A neutral vacant lanthanum site in orthorhombic LaIn$_{2}$ (Imma) (μ_La at the La-rich limit) was studied in DFT (r2SCAN), where its unrelaxed formation energy E$_{f}$ equals 2.77 eV and its change in net magnetisation equals -1.1 μB.

Within DFT (r2SCAN), the (101) surface of YbAg2 (I4/mmm) (ending in Ag over Ag) is found to have a workfunction of 4.1 eV.

Gallium-site silicon in cubic ordered Ga$_{0.25}$Al$_{0.75}$P (P$\bar{4}$3m) (under the most favorable growth conditions for the defect) was studied in r2SCAN with HSE06 band edges, where its defect formation energy E^f for a mid-gap Fermi level equals -0.04 eV.

Within hybrid DFT (HSE06), Ba on K's site in K2Te (Fm-3m) is found to have an ε(+/0) − E$_{v}$ of 2.85 eV and an E$_{c}$ − ε(+/0) of 0.14 eV.

Within r2SCAN+rVV10 with HSE06 band edges, interstitial sulfur in monoclinic PdGeS$_{3}$ (C2/m) (under the most favorable growth conditions for the defect) (remark: further charges may be stable) is found to have a defect formation energy E^f for a mid-gap Fermi level of 1.86 eV.

Lanthanum-site zirconium in monoclinic La$_{3}$ONS$_{2}$ (C2/m) (most favourable growth environment for this defect, position 4i, (x, y, z) = (0.39, 0, 0.05)) was studied in r2SCAN with HSE06 band edges, where its defect formation energy E^f for a mid-gap Fermi level equals 0.48 eV.

Within r2SCAN+rVV10, the (10$\bar{1}$0) face of hexagonal Cs$_{3}$Nb$_{2}$Br$_{9}$ (P6$_{3}$/mmc) (Br termination above a half layer of Cs and 4 Br) is found to have a surface energy per unit area of 0.2 J/m2.

Within hybrid DFT (HSE06), a defect pair of hafnium-site titanium and zirconium-site yttrium in monoclinic ordered Hf$_{0.5}$Zr$_{0.5}$O$_{2}$ (Pc) (ordered alloy structure) (remark: the host may rearrange around Ti_Hf–Y_Zr(+1)) is found to have a pair binding energy ((Ti$_{Hf}$–Y$_{Zr}$) (q = +1) formed from Ti$_{Hf}$ (q = +1) + Y$_{Zr}$ (q = 0), energy cost of separating the pair) of 0.35 eV.